Computed values

According to PBEsol on r2SCAN+rVV10 geometries, a vacuum-separated Hf$_{0.5}$Zr$_{0.5}$O$_{2}$ (111) slab containing 5 cation planes and constructed from the non-centrosymmetric orthorhombic structure (space group Pca2_1) (P ∥ c, alternating Hf/Zr planes, 1×2 cell, 3 OH⁻ (+ face) and 3 H⁺ (− face) adsorbed per 91 Å²) (remark: not checked against measurements; sensitive to the arrangement of H) has a vacuum level at the polarization's positive face minus that at its negative face of 0.72 eV.